Calculations on CoAu7 intermetallic (I4/mmm) with PBEsol (remark: not the ground state) yield an atomic volume of 16.3 Å³ per atom.